With HSE06, we obtain for a Cl interstitial defect (Cl_i) in diamond cubic Si (space group #227) (charge 0, spin 1/2, about C2 symmetry, nucleus: Cl with 2 Si at 2.17 Å, part of the defect, 2.17 Å from the atom with the most spin) (remark: the cell is far too small for this state; sensitive to the k-mesh; the isotropic part lacks core polarization; in a test radical the isotropic part was over 25% off the all-electron value) an a_iso(³⁵Cl) of 43.7 MHz and an anisotropic ³⁵Cl hyperfine parameter b (A∥ = a + 2b) of -1.28 MHz.
Calculations on Al on Si's site next to Cl on C's site in 4H-SiC (space group P63mc) (4H polytype, charge -1, spin 1/2, on the hexagonal site of C and the quasi-cubic site of Si, about C1 symmetry, nucleus: Cl with 2 Si at 2.17 to 2.47 Å and 1 Al at 2.25 Å, part of the defect, 2.47 Å from the atom with the most spin) with PBEsol on HSE06 geometries (remark: the isotropic part lacks core polarization; in a test radical the isotropic part was over 25% off the all-electron value) yield an a_iso(³⁵Cl) of 37.9 MHz and an anisotropic ³⁵Cl hyperfine parameter b (A∥ = a + 2b) of 2.15 MHz.